Simulation summary

When a W interstitial defect (W_i) in Si2CN4 [Aea2] is calculated with G0W0@r²SCAN + r²SCAN relaxation energies (remark: a lower state may be missing; spin-orbit coupling matters here, and is left out; less sure for a partly filled d or f shell; an unsure finite-size correction; the host's gap may be too narrow; not converged with the cell's size; not checked against measurements), the trap level E_t − E_v (2+/1+) is 1.61 eV.
We ran HSE06//r²SCAN+rVV10 on the removal of one surface atom as GeH3(g) on H-terminated Ge(111) (one H per top Ge atom) with 2.4 HCl per nm² adsorbed (1.25 nm² surface cell) (remark: not checked against measurements; a rebuilt layer, which a real surface needn't reach; an upper bound) and found that its energy cost of removal at the easiest site found, with any ligands abstracted from the surface is 3.11 eV.
When RuHF4 on the Al/Ru-terminated (110) surface of RuAl is calculated with optB88-vdW//rev-vdW-DF2 (remark: the same calculation in rev-vdW-DF2 missed its lab check), the formation energy relative to Ru(s), HF(g) and H2(g) is -1.49 eV.
We ran RPBE//rev-vdW-DF2 on the reaction Ir(Cp)* + O* → Ir* + cyclo[CH(O)CHCHCHCH]* on Ir(100) (remark: the saddle is only one stage's, and another may be higher; DFT didn't follow the whole path; the saddle is mainly another motion than the bond's breaking) and found that its transition-state energy relative to the separately adsorbed reactants is 2.29 eV.